Calculated properties

According to r²SCAN+rVV10, iodine (space group I4/mmm, No. 139) (remark: doubtful) has an average v$_F$ of 13.61 10⁵ m/s.
According to OFR2, Ru2CuAl (space group P2/m) (remark: doubtful) has an average v$_F$ of 2.889 10⁵ m/s.
At the HSE03 level, HfSe (space group P6$_3$/mmc, No. 194) (remark: doubtful) shows an average v$_F$ of 6.032 10⁵ m/s.
According to LDA, Bi$_2$PS (space group R$\bar{3}$m, No. 166) (on the lattice of Bi2AsS) has an average v$_F$ of 8.009 10⁵ m/s.
According to PBEsol, LiPtSr$_2$ (space group R3m, No. 160) (remark: doubtful) has an average v$_F$ of 4.083 10⁵ m/s.
At the r2SCAN level, Pd$_3$Ir (space group Pm$\bar{3}$m, No. 221) (remark: doubtful) shows an average v$_F$ of 3.442 10⁵ m/s.
At the r2SCAN level, SnSb$_3$ (space group I4/mmm, No. 139) (remark: doubtful) shows an average v$_F$ of 9.178 10⁵ m/s.
According to vdW-DF-cx, AlMg (space group C2/m, No. 12) (on the lattice of MgGa) (remark: doubtful) has an average v$_F$ of 10.63 10⁵ m/s.
According to BEEF-vdW, NiCo$_2$W (space group P4/mmm, No. 123) (+1.2% uniaxial strain along [001]) has an average v$_F$ of 2.250 10⁵ m/s, an elastic strain energy of 1.207 meV atom⁻¹ and a uniaxial stress (tension positive) of 2.805 GPa.
At the rMGGAC level, ZnAg$_2$Mg (space group P4/mmm, No. 123) (on the lattice of MgAg2Sn) (remark: doubtful) shows an average v$_F$ of 11.82 10⁵ m/s.
According to OFR2, KDyO2 (space group R-3m) has an average v$_F$ of 0.593 10⁵ m/s, a spin polarization P close to the Fermi level of -100 % and a maximum local spin moment of 4.764 μB.
At the PBEsol level, ω-titanium (+1% uniaxial strain along [0001]) shows an average v$_F$ of 2.332 10⁵ m/s, an elastic strain energy of 1.280 meV atom⁻¹ and a uniaxial stress (tension positive) of 2.329 GPa.